Simulation summary

Q: What does LAK on r2SCAN geometries give for a Ga atom (bonded to 4 O; to 5 O without the defect; 1.82 Å from the defect) at an O vacancy (charge +2; the missing O was bonded to 3 Ga; nearest metals Ga at 1.8 Å, Ga at 2.4 Å, Ga at 2.6 Å, Ga at 2.9 Å and Ga at 3.3 Å) in amorphous Ga-Zn-O with Ga:Zn = 5:1 (remark: such values missed their lab check; a learned potential made the glass; includes a lasting rearrangement of the glass; the sign means little, as η is near 1)?
A: The C_Q(⁷¹Ga) is 10.7 MHz.

Q: What does HSE06 on r2SCAN geometries give for a Ga atom (bonded to 4 O; 3.93 Å from the defect) at interstitial H (charge -1; as H on metal; nearest metals Ga at 1.5 Å, Zn at 2.2 Å, Ga at 2.7 Å, Ga at 3.2 Å and Zn at 3.7 Å) in amorphous Ga-Zn-O with Ga:Zn = 2:1 (remark: such values missed their lab check; a learned potential made the glass; usually not the lowest form at this charge)?
A: The C_Q(⁷¹Ga) is 17.4 MHz.

Task: estimate the HSE06 on r2SCAN geometries result for a Ga atom (bonded to 4 O; 3.80 Å from the defect) at an O vacancy (charge 0; the missing O was bonded to 3 Ga; nearest metals Ga at 1.5 Å, Ga at 1.7 Å, Ga at 2.5 Å, Ga at 3.3 Å and Ga at 3.5 Å) in In-Ga-Zn oxide (amorphous, 1:4:1 metal atomic ratio) (remark: such values missed their lab check; a learned potential made the glass).
Answer: C_Q(⁷¹Ga) -14.1 MHz

Q: What does HSE06 on r2SCAN geometries give for a Ga atom (bonded to 4 O; to 5 O without the defect; 2.22 Å from the defect) at an O vacancy holding one H (charge +1; as H on metal; the missing O was bonded to 3 Ga; nearest metals Ga at 1.9 Å, Ga at 2.2 Å, Ga at 2.5 Å, Ga at 3.4 Å and Ga at 3.4 Å) in amorphous In-Ga-O with In:Ga = 1:5 (remark: such values missed their lab check; a learned potential made the glass; includes a lasting rearrangement of the glass)?
A: The C_Q(⁷¹Ga) is -23.7 MHz.